At the DFT-r2SCAN level, YRhAl4Ge2 (R-3m, No. 166) (remark: metallic, and in good metals electrons carry most of the heat) shows a B/G of 1.77, a longitudinal speed of sound of 5.92 km s⁻¹, a speed of sound (transverse waves) of 3.36 km s⁻¹, a mean sound speed of 3.74 km s⁻¹, a T_Debye of 416 K and a lower limit of lattice thermal conductivity of 0.98 W/(m·K).

According to r²SCAN+rVV10, C6H12Ga4O18P6 (P-1, No. 2) has a B/G of 1.60, a longitudinal speed of sound of 5.16 km s⁻¹, a speed of sound (transverse waves) of 3.01 km s⁻¹, a mean sound speed of 3.34 km s⁻¹, a T_Debye of 452 K and a lower limit of lattice thermal conductivity of 1.3 W/(m·K).

At the DFT-r2SCAN level, SrCa2PN (P4/mmm, No. 123) shows a B/G of 1.22, a longitudinal speed of sound of 6.47 km s⁻¹, a speed of sound (transverse waves) of 4.06 km s⁻¹, a mean sound speed of 4.47 km s⁻¹, a T_Debye of 471 K and a lower limit of lattice thermal conductivity of 1.0 W/(m·K).

At the DFT-r2SCAN level, Ba5Zn5In (P-6m2) (remark: metallic, and in good metals electrons carry most of the heat) shows a B/G of 1.93, a longitudinal speed of sound of 2.83 km s⁻¹, a speed of sound (transverse waves) of 1.57 km s⁻¹, a mean sound speed of 1.74 km s⁻¹, a T_Debye of 164 K and a lower limit of lattice thermal conductivity of 0.33 W/(m·K).

At the DFT-r2SCAN level, GdB4 (P4/mbm) (remark: metallic, and in good metals electrons carry most of the heat) shows a B/G of 1.17, a longitudinal speed of sound of 7.75 km s⁻¹, a speed of sound (transverse waves) of 4.89 km s⁻¹, a mean sound speed of 5.39 km s⁻¹, a T_Debye of 737 K and a lower limit of lattice thermal conductivity of 2.1 W/(m·K).

According to r²SCAN+rVV10, Ca3MgTe4 (Cmmm, No. 65) has a B/G of 1.58, a longitudinal speed of sound of 4.25 km s⁻¹, a speed of sound (transverse waves) of 2.49 km s⁻¹, a mean sound speed of 2.76 km s⁻¹, a T_Debye of 263 K and a lower limit of lattice thermal conductivity of 0.53 W/(m·K).

According to DFT-r2SCAN, Fe2P-type MnFeP (remark: metallic, and in good metals electrons carry most of the heat) has a B/G of 1.71, a longitudinal speed of sound of 7.03 km s⁻¹, a speed of sound (transverse waves) of 4.03 km s⁻¹, a mean sound speed of 4.48 km s⁻¹, a T_Debye of 590 K and a lower limit of lattice thermal conductivity of 1.6 W/(m·K).

At the r²SCAN+rVV10 level, C4H10CdN6OS2 (P2/c, No. 13) shows a B/G of 2.49, a longitudinal speed of sound of 3.63 km s⁻¹, a speed of sound (transverse waves) of 1.85 km s⁻¹, a mean sound speed of 2.08 km s⁻¹, a T_Debye of 277 K and a lower limit of lattice thermal conductivity of 0.82 W/(m·K).